r²SCAN run on chalcopyrite GaLiTe2 finished: formation enthalpy = -0.74 eV per atom
PBE run on OsTa3LiB5 in P-1 finished: formation enthalpy = -0.49 eV per atom